Calculated properties

Compound, Symmetry, Functional, Mean distance from Ga to its 12 nearest neighbours [Å]
Sc6Co3InGa2, Cmmm, GGA-PBEsol, 3.012